DFT results

DFT-r2SCAN gives a (112)-oriented surface of Tl$_{24}$CaZn$_{7}$Cl$_{40}$ (I$\bar{4}$m2, no. 119) a surface energy of 0.15 J/m2. HSE06, as a correction to r²SCAN+rVV10 gives the (01-12) surface of ilmenite NaBiO3 (R-3) an ionisation energy by HSE06 of 8.11 eV and an electron affinity by HSE06 of 5.42 eV. G0W0@r²SCAN (with r²SCAN's spin-orbit coupling added) predicts that GeAs$_{4}$Te$_{7}$ (P$\bar{3}$m1, no. 164) has a calculated least direct gap by G0W0 with spin-orbit coupling of 0.57 eV and a calculated excess of the least direct gap over the band gap by G0W0 with spin-orbit coupling of 0.17 eV. DFT-HSE06 predicts that Al$_{32}$SbN$_{31}$ (P$\bar{4}$3m, no. 215) has a calculated band gap of 2.22 eV.